SrBaRhO4 [I4mm] by DFT-PBEsol (remark: doubtful) => density of electronic states g(E) within roughly 0.2 eV on either side of the Fermi level 0.539 states/eV per atom, spin polarisation near the Fermi level -28.06 %, largest local magnetic moment (spin contribution) 0.524 Bohr magnetons